Computed values

Zn at the Σ5 symmetric tilt grain boundary with [001] tilt axis and (310) GB plane in bcc W, substituting on the most compressed W site, one solute atom per 0.79 nm²; DFT-r2SCAN (remark: this method missed its lab check); segregation energy from a substitutional site in bulk W (negative if bound) 0.08 eV